SnVSbO6 (space group P42nm)
functional: r2SCAN+U
formation energy: -2.1 eV/atom

PbIn2Br8 (space group C2/c)
functional: r2SCAN+rVV10
formation energy: -1.0 eV/atom

Y₁₅CaO₂₄ (space group C2, monoclinic)
functional: DFT-r2SCAN
formation energy: -3.8 eV/atom

Ag₂Te₃ (space group Fdd2, orthorhombic)
functional: r2SCAN+rVV10
formation energy: 0.1 eV/atom

In₂Ni₂Sc (space group P-3m1, trigonal)
functional: DFT-r2SCAN
formation energy: -0.4 eV/atom

Ag₂PtBa (space group R3m, rhombohedral)
functional: DFT-r2SCAN
formation energy: -0.4 eV/atom

Cu₅NiLa₂ (space group Cmcm, orthorhombic)
functional: DFT-r2SCAN
formation energy: -0.1 eV/atom

IrNdH₆ (space group R-3m, rhombohedral)
functional: DFT-r2SCAN
formation energy: -0.6 eV/atom

Ga₃Tb (space group Pm-3m, cubic)
functional: DFT-r2SCAN
formation energy: -0.6 eV/atom

Cu₃K₂RbSb₂ (space group R-3m, rhombohedral)
functional: r2SCAN+rVV10
formation energy: -0.3 eV/atom

Rh₂RuNi (space group P4/mmm, tetragonal)
functional: DFT-r2SCAN
formation energy: 0.0 eV/atom

Ac₃YTl₄S₈ (space group R-3m, rhombohedral)
functional: r2SCAN+rVV10
formation energy: -1.7 eV/atom

In₄Pd₅Ti (space group P4/mmm, tetragonal)
functional: DFT-r2SCAN
formation energy: -0.6 eV/atom

C₆H₄Cl₃CsN₂O₃ (space group P2₁/m, monoclinic)
functional: r2SCAN+rVV10
formation energy: -0.6 eV/atom

PbNaKCl₆ (space group P-31c, trigonal)
functional: r2SCAN+rVV10
formation energy: -1.5 eV/atom

Cu₃K₂RbP₂ (space group R-3m, rhombohedral)
functional: DFT-r2SCAN
formation energy: -0.4 eV/atom